Simulation summary

- bare TiN(100), hydridodimethylaluminium adsorbed on a full inhibitor layer of butanethiol (bound by BuSH → C4H9S* + ½ H2; 5.6 per nm²), less one molecule per cell,, 1.78 nm² cell, gas at 10 Pa: transition-state theory on rev-vdW-DF2//r2SCAN+rVV10 (remark: not checked against measurements; the reference layer relaxed to a lower form; with estimated vibrations) lg θ$_{eq}$ for molecular adsorption at 250 °C, with no reactions considered -6.5
- a-HfO$_2$ (6.7 OH/nm²), reaction O-H* + Hf(NMe2)4 → O-Hf(NMe2)3* + HNMe2 (Hf(NMe2)4 = tetrakis(dimethylamido)hafnium) at a full inhibitor layer of benzotriazole (bound by benzotriazole + OH* → C6H4N3* + H2O; 4.2 per nm²), surface cell area 1.19 nm²: optB88-vdW//r2SCAN+rVV10 (remark: not checked against measurements; a surface atom is drawn up, over an unknown barrier; one patch of a glass that a learned potential made) energy change of reaction from isolated reactants to adsorbed products 0.96 eV, reaction energy including product desorption, relative to the separated reactants 1.11 eV
- NH$_2$-terminated α-cristobalite SiO$_2$(101) (4.9 NH$_2$/nm²), reaction Mo(CO)6 → Mo(CO)5* + CO, surface cell area 1.63 nm²: optB88-vdW//r2SCAN+rVV10 (remark: r2SCAN+rVV10 missed its lab check on barriers; the slab has a lower form; the surface is metastable, as it has a lower form) surface reaction barrier starting from the adsorbed state 1.05 eV, apparent barrier (transition state vs. separated reactants) 0.43 eV
- W(110) (clean surface), reaction [C4H9S]* + HfCp2Me2 → Me* + [C4H9S]Hf(C5H5)2Me (HfCp2Me2 = bis(cyclopentadienyl)dimethylhafnium) at a full inhibitor layer of butanethiol (bound by BuSH → C4H9S* + ½ H2; 6.1 per nm²), less one molecule per cell,, surface cell area 1.48 nm²: r2SCAN+rVV10 (remark: not checked against measurements; from a constrained structure, not a true saddle; the reference layer relaxed to a lower form) apparent barrier (transition state vs. separated reactants) 4.27 eV, surface reaction barrier starting from the adsorbed state 4.85 eV